Simulation summary

| compound | system | method | remark | result |
|---|---|---|---|---|
| amorphous In-Ga oxide (In:Ga = 1:2) | 13 O atoms (those within 4 Å of the defect) at interstitial H (charge -1; as H on metal; nearest metals Ga at 1.7 Å, Ga at 1.9 Å, In at 3.3 Å, Ga at 3.4 Å and Ga at 3.4 Å) | DFT-r2SCAN | not checked against measurements; a learned potential made the glass; usually not the lowest form at this charge; without the cell's charged background, about 0.2 eV higher per unit of positive charge | average defect-induced change in the initial-state O 1s binding energy of the same atoms -0.19 eV |
| amorphous In-Ga-Zn oxide (In:Ga:Zn = 1:4:1) | 11 non-hydroxyl O atoms (those within 4 Å of the defect) at interstitial H (charge -1; as a hydroxyl; nearest metals Ga at 2.4 Å, Zn at 2.4 Å, Ga at 2.5 Å, Ga at 2.5 Å and In at 2.8 Å) | DFT-r2SCAN | not checked against measurements; a learned potential made the glass; metals trap two of the electrons, and in HSE06 such forms are almost never as stable as charge +1; without the cell's charged background, about 0.2 eV higher per unit of positive charge | average defect-induced change in the initial-state O 1s binding energy of the same atoms -0.14 eV |
| amorphous InZnO_x (In/Zn = 2/1) | 10 non-hydroxyl O atoms (those within 4 Å of the defect) at interstitial H (charge -1; as a hydroxyl; nearest metals In at 2.4 Å, In at 2.5 Å, In at 2.6 Å, Zn at 2.6 Å and In at 2.9 Å) | DFT-r2SCAN | not checked against measurements; a learned potential made the glass; the structure isn't a minimum in HSE06; it may ionize in a larger cell; metals trap two of the electrons, and in HSE06 such forms are almost never as stable as charge +1; includes a lasting rearrangement of the glass; without the cell's charged background, about 0.2 eV higher per unit of positive charge | average defect-induced change in the initial-state O 1s binding energy of the same atoms 0.13 eV |
| amorphous Ga2O3 (a-Ga2O3) | 108 O atoms, pristine structure from quench run 5 | DFT-r2SCAN | not checked against measurements; a learned potential made the glass | site-averaged O 1s binding energy shift ΔEB neglecting final-state effects for the 6 atoms with a first coordination shell of 2 Ga, relative to the overall O average -0.52 eV; site-averaged O 1s binding energy shift ΔEB neglecting final-state effects for the 94 atoms with a first coordination shell of 3 Ga, relative to the overall O average 0.01 eV; site-averaged O 1s binding energy shift ΔEB neglecting final-state effects for the 8 atoms with a first coordination shell of 4 Ga, relative to the overall O average 0.26 eV |